DFT results

CoP (Pnma, No. 62) by PBE+D3 → elastic modulus C33 354 GPa, elastic modulus C44 126 GPa, elastic modulus C66 134 GPa